Computed values

Formula & Symmetry & Functional & Result \\
\hline
Rh$_3$Tl$_2$Pb & No. 191 & DFT-r2SCAN & net moment 0.00 μB per atom \\
Fe2(NH3)2O3 & P-1 & r2SCAN+rVV10 & volume 9.7 Å³ per atom \\